Computed values

Within r2SCAN meta-GGA, Ba1 Li4 P2 in R-3m is found to have a lattice thermal conductivity anisotropy κ_max/κ_min at 300 K (r2SCAN) of 1.3, a lattice thermal conductivity along the least conductive direction at 300 K (r2SCAN) of 2.61 W/m·K, an average frequency-normalised phonon linewidth at 300 K (Boltzmann transport, r2SCAN) of 2.7 %, a max. principal κ_L (300 K, BTE, r2SCAN) of 3.39 W/m·K, a κ-weighted median phonon MFP (r2SCAN, BTE, 300 K) of 25.9 nm and an isotope-pure κ_ph at T = 300 K, averaged over directions (BTE, r2SCAN) of 3.17 W/m·K.